| compound | space group | system | method | remark | result |
|---|---|---|---|---|---|
| Mg5Hf3 | P4/mmm | - | r²SCAN+rVV10 | - | shear elastic modulus 25 GPa; E 66 GPa |
| triclinic Mg₃Cr₈SbF₄₈ | P1̄, no. 2 | - | r²SCAN+U+rVV10 | - | volume per atom 12 Å³ per atom |
| rhombohedral MgTiN₂ | R3̄m, no. 166 | - | HSE06 with spin-orbit coupling where it matters, at 300 K | - | density of states effective mass of holes calculated with the HSE06 hybrid functional 0.77 m0 |
| Sc4SeS5 | C2/m | element: S | r²SCAN, initial state alone | - | mean initial-state EB(S 2p3/2) 159.60 eV; range of initial-state S 2p3/2 binding energies across sites 0.99 eV |
| Sc5AsSe4 | Immm | - | DFT (PBEsol) | - | ρ_calc 5.20 g/cm³; decomposition energy (negative if stable) 22 meV per atom; DOS at EF 0.53 per eV per atom |
| alpha-bismuth niobate | - | Ga interstitial | the study of a defect (r²SCAN, against HSE06's band edges) | - | defect formation energy for a midgap Fermi level, minimized over the allowed atomic chemical potentials 0.10 eV; energy to form the interstitial from its elemental reservoir at a mid-gap Fermi level -1.47 eV |
| rhombohedral Bi₂SnS₄ | R3̄m, no. 166 | - | HSE06+D3 | - | formation energy per atom -0.4 eV per atom |
| monoclinic TlSbP₂Se₆ | P2₁, no. 4 | - | r²SCAN+rVV10 | - | net spin moment 0.0 Bohr magnetons per atom |
| AgTiO(PO4) | Pna21 | - | HSE06 hybrid DFT | - | calculated energy band gap 4.3 eV |
| rhombohedral Ca₃Ni₆SiB₂ | R3̄m, no. 166 | - | r2SCAN meta-GGA | - | shear elastic modulus 60 GPa; E 153 GPa |
| LaLuO3 | Pnma | - | r2SCAN meta-GGA | - | formation energy per atom -3.8 eV per atom |
| hexagonal SrAgP(101̄2) surface | P6₃/mmc, no. 194 | - | r2SCAN meta-GGA | on (10−12), C next to Sr, H to P | final-state energy for CH₄ dissociation onto adjacent sites (r2SCAN) 1.14 eV |